NiAs-type MgTe, P_Mg, 1 of 24 replaced; r²SCAN; substitution energy E_sub 4.2 eV
Ge5Si (space group P31m, no. 157), Al_Si, 1 of 6 replaced; GGA-PBEsol (remark: doubtful); substitution energy E_sub 0.1 eV
K2H6PbO6 (space group R-3, no. 148), Se_O, 1 of 24 replaced; r²SCAN; substitution energy E_sub 2.7 eV
Hg3Se2Te (space group Pmm2, no. 25), In_Hg (site 4 of 4), 1 of 12 replaced; mBEEF (remark: doubtful); substitution energy E_sub -0.6 eV